DFT results

α-cristobalite SiO2(101) slab bearing 4.9 single silanols (≡Si-OH) per square nanometer of surface, band of the O-H stretch of OH bonded to Hf and Si (one mode per cell) at the reacting site before the step Hf-O-H* + ZnEt2 → Hf-O-ZnEt* + C2H6 (earlier: HfCl4 binds at O-H and loses Cl as HCl, then H2O replaces the grafted group's Cl with OH, releasing HCl (three times)), in-plane cell area of 1.6 nm²
functional: PBEsol
remark: not checked against measurements; rough, from few k-points
infrared intensity (per cell, summed over both in-plane directions): 170 km/mol

β-Si3N4(0001) with 6.0 NH2 and 6.0 NH per nm², band of the N-H stretch of hydrogen-bonded NH bonded to two Si (the higher in wavenumber of 2 such; one mode per cell) at the reacting site after the step N-H* + SiCl4 → N-SiCl3* + HCl, 1.5 nm² cell
functional: PBEsol
remark: not checked against measurements; the product may have lower forms
infrared intensity (per cell, field normal to the surface): 26 km/mol

bare Ge(100), with buckled dimers (p(2×2)), band of the antisymmetric deformation of CH3 bonded to N (mixed with the antisymmetric deformation of CH3 bonded to C; scissor of CH2 bonded to C and N; 7 modes per cell) at the reacting site after the step Hf(NEtMe)4 → Hf(NEtMe)3* + NEtMe*, 1.3 nm² cell
functional: r2SCAN+rVV10
remark: not checked against measurements; the product may have lower forms
infrared intensity (per cell, field normal to the surface): 4.9 km/mol

adsorbate-free Mo(110), band of the antisymmetric deformation of CH3 bonded to Al (2 modes per cell) at the reacting site after the step AlHMe2 → AlMe2* + H*, in-plane cell area of 1.1 nm²
functional: r2SCAN+rVV10
remark: not checked against measurements; the product may have lower forms
infrared intensity (per cell, field normal to the surface): 1.0 km/mol

hydroxyl-covered α-Al2O3(1-102) with terminal OH at 4.1/nm² and bridge-bonded OH at 4.1/nm², band of the O-H stretch of OH bonded to Al and Hf (the higher in wavenumber of 2 such; one mode per cell) at the reacting site after the step O-H* + HfCl4 → O-HfCl3* + HCl, in-plane cell area of 1.2 nm²
functional: rev-vdW-DF2
remark: not checked against measurements; the product may have lower forms
infrared intensity (per cell, field normal to the surface): 5.6 km/mol

adsorbate-free Ru(0001), band of the antisymmetric deformation of CH3 bonded to two Ru (mixed with the umbrella of CH3 bonded to two Ru; the higher in wavenumber of 2 such; one mode per cell) at the reacting site after the step AlMe3 → AlMe2* + Me*, in-plane cell area of 1.0 nm²
functional: rev-vdW-DF2
remark: not checked against measurements; the product may have lower forms
infrared intensity (per cell, field normal to the surface): 0.2 km/mol

bare Ag(111), band of the antisymmetric Ag-N stretch of N bonded to two Ag and two C (mixed with the torsion of CH3 bonded to N; skeletal bend at N bonded to two Ag and two C; one mode per cell) at the reacting site after the step SiMe3(NMe2) → SiMe3* + NMe2*, 1.2 nm² cell
functional: PBEsol
remark: not checked against measurements; the product may have lower forms
infrared intensity (per cell, field normal to the surface): 0.0 km/mol

amorphous InGaZnO4 with 6.9 OH/nm², band of the O-H stretch of OH bonded to Ga (one mode per cell) at the reacting site after the step O-SiH2(NEt2)* + H2O → O-SiH2(OH)* + HNEt2 (earlier: SiH2(NEt2)2 binds at O-H and loses NEt2 as HNEt2), in-plane cell area of 1.2 nm²
functional: PBEsol
remark: not checked against measurements; one small patch, and a learned potential made the glass; the product may have lower forms; rough, from few k-points
infrared intensity (per cell, summed over both in-plane directions): 75 km/mol

(2×1)-reconstructed Si(100) surface with each dimer capped by one NH2 and one H and all NH2 on the same side of the row, band of the N-C stretch of CH2 bonded to C and N (mixed with the C-C stretch of CH3 bonded to C; wag of NH2 bonded to Hf and Si; the lower in wavenumber of 2 such; one mode per cell) at the reacting site after the step N-H* + Hf(NEtMe)4 → N-Hf(NEtMe)3* + HNEtMe, in-plane cell area of 1.2 nm²
functional: rev-vdW-DF2
remark: not checked against measurements; the product may have lower forms
infrared intensity (per cell, field normal to the surface): 0.5 km/mol

hydroxyl-covered (0001) facet of hexagonal-phase La2O3 (10.0 OH/nm²), band of the bend of OH bonded to two La (mixed with the bend of OH bonded to three La; one mode per cell) at the reacting site after the step O-H* + HfCl4 → O-HfCl3* + HCl, in-plane cell area of 1.2 nm²
functional: r2SCAN+rVV10
remark: not checked against measurements; one of several forms of this termination; the product may have lower forms; less sure, as it couples to atoms that were held
infrared intensity (per cell, field normal to the surface): 1.8 km/mol

adsorbate-free Cu(111), band of the antisymmetric C-H stretch of CH3 bonded to C (mixed with the antisymmetric C-H stretch of CH2 bonded to C and S; the lower in wavenumber of 2 such; one mode per cell) at the reacting site after the step EtSH → SEt* + H* (EtSH dissociates at a bond to H), in-plane cell area of 0.9 nm²
functional: r2SCAN+rVV10
remark: not checked against measurements; the product may have lower forms
infrared intensity (per cell, field normal to the surface): 4.8 km/mol

W(110)-(2×1)-O with O in threefold hollows at half-monolayer coverage, band of the umbrella of CH3 bonded to N (mixed with the antisymmetric deformation of CH3 bonded to N; 2 modes per cell) at the reacting site after the step SiMe3(NMe2) → SiMe3* + NMe2*, in-plane cell area of 1.1 nm²
functional: PBEsol
remark: not checked against measurements; the product may have lower forms
infrared intensity (per cell, field normal to the surface): 0.2 km/mol